We ran r2SCAN on HSE06 geometries on the complex formed by a Mg-on-Hf substitution and a N-on-O substitution in m-hafnium(IV) oxide (charge 0, spin 1/2, on the O site with 3 Hf at a mean 2.08 Å, about C1 symmetry, nucleus: Hf with 6 O at 2.04 to 2.27 Å and 1 N at 2.24 Å, 2.24 Å from the atom with the most spin) (remark: the isotropic part lacks core polarization) and found that its Hf-177 isotropic HFCC is -25.0 MHz and its ¹⁷⁷Hf anisotropic hyperfine parameter b (A∥ = a + 2b) is -0.89 MHz.